Simulation summary

At the DFT-LDA level, Co7Ge4 in P-6m2 (+0.5% biaxial strain in the (0001) plane) shows a volume of 12 Å³/atom. According to PET-OMat-S (machine-learned potential), Ti2Pt2SiGe in P-4m2 (+1.6% biaxial strain in the (001) plane) has a volume of 18 Å³/atom. According to SevenNet-0 (machine-learned potential), InGaSb2 in P3m1 (+2% biaxial strain in the (0001) plane) has a volume of 34 Å³/atom. At the PET-OMAD-S (machine-learned potential) level, rhombohedral WNiSi4 in R-3m (at 2.5 GPa) shows a volume of 14 Å³/atom.